First-principles data

crystal  symmetry  theory  linear birefringence  refr. index
Ca₂ScTaO₆  R3, #146  r2SCAN, of the electrons alone, at long wavelengths  0.035  2.051
SrScAlO₄  Pnma, #62  HSE06, of the electrons alone, at long wavelengths  0.039  1.917
AcTaO4  C2/c  r2SCAN, of the electrons alone, at long wavelengths  0.085  2.016
gadolinium aluminate perovskite  Pnma, #62  HSE06, on the structure from r2SCAN, of the electrons alone, at long wavelengths  0.028  1.982
Sr₅LaAlHf₃Ge₂O₁₈  P3, #143  r2SCAN, of the electrons alone, at long wavelengths  0.009  2.019
neodymium indate  Pnma, #62  r2SCAN, of the electrons alone, at long wavelengths  0.051  2.098
M-neodymium tantalate  -  r2SCAN, of the electrons alone, at long wavelengths  0.105  2.071
Ba₂BeO₃  C2/m, #12  r2SCAN, of the electrons alone, at long wavelengths  0.009  1.905
YMg₂TaO₆  Pc, #7  r2SCAN, of the electrons alone, at long wavelengths  0.037  1.991
BaSr5V2O8(AsO4)2  P-1  r2SCAN, of the electrons alone, at long wavelengths  0.008  1.839
Ba₂HfO₄  I4/mmm, #139  r2SCAN, of the electrons alone, at long wavelengths  0.026  2.018
BaBi₆O₄(PO₄)₄  P-1, #2  HSE06, of the electrons alone, at long wavelengths  0.063  1.970
Sr₂BiScO₆  P2₁/c, #14  r2SCAN, of the electrons alone, at long wavelengths  0.009  2.102